Computed values

## Al2SiSe (I-42d)
SevenNet-l3i5 (machine-learned potential) results
elastic stiffness constant C44: 23.61 GPa
VRH Poisson's ratio: 0.343
v_L (polycrystal): 5.621 km s⁻¹
transverse acoustic velocity v_T in polycrystalline form: 2.749 km s⁻¹
Debye temperature from elastic constants: 318.2 K

## CoPt5 (P-62m)
PET-OMat-S (machine-learned potential) results
elastic stiffness constant C44: 35.86 GPa
VRH Poisson's ratio: 0.391
v_L (polycrystal): 3.972 km s⁻¹
transverse acoustic velocity v_T in polycrystalline form: 1.682 km s⁻¹
Debye temperature from elastic constants: 229.1 K

## Ag8P (I4/mmm)
PET-OMat-S (machine-learned potential) results
elastic stiffness constant C44: 31.35 GPa
VRH Poisson's ratio: 0.418
v_L (polycrystal): 3.376 km s⁻¹
transverse acoustic velocity v_T in polycrystalline form: 1.266 km s⁻¹
Debye temperature from elastic constants: 164.4 K

## CaHf4Zn5 (P4/mmm)
PET-OMAD-S (machine-learned potential) results
elastic stiffness constant C44: 63.73 GPa
VRH Poisson's ratio: 0.318
v_L (polycrystal): 3.833 km s⁻¹
transverse acoustic velocity v_T in polycrystalline form: 1.981 km s⁻¹
Debye temperature from elastic constants: 250.5 K

## BaAu3Ge (P4/nmm)
PET-MAD-S 1.6 (machine-learned potential) results
elastic stiffness constant C44: 32.37 GPa
VRH Poisson's ratio: 0.331
v_L (polycrystal): 2.988 km s⁻¹
transverse acoustic velocity v_T in polycrystalline form: 1.502 km s⁻¹
Debye temperature from elastic constants: 174.8 K

## Ta4IrCo (P4/mcc)
PET-OMat-S (machine-learned potential) results
elastic stiffness constant C44: 71.21 GPa
VRH Poisson's ratio: 0.357
v_L (polycrystal): 4.416 km s⁻¹
transverse acoustic velocity v_T in polycrystalline form: 2.081 km s⁻¹
Debye temperature from elastic constants: 273.2 K

## Y2BiTe (R-3m)
MACE-MPA-0 (machine-learned potential) results
elastic stiffness constant C44: 43.92 GPa
VRH Poisson's ratio: 0.279
v_L (polycrystal): 3.617 km s⁻¹
transverse acoustic velocity v_T in polycrystalline form: 2.002 km s⁻¹
Debye temperature from elastic constants: 212.2 K

## NiAg2Cu4 (R3m)
EAM (force field) results
elastic stiffness constant C44: 31.04 GPa
VRH Poisson's ratio: 0.383
v_L (polycrystal): 4.121 km s⁻¹
transverse acoustic velocity v_T in polycrystalline form: 1.793 km s⁻¹
Debye temperature from elastic constants: 252.6 K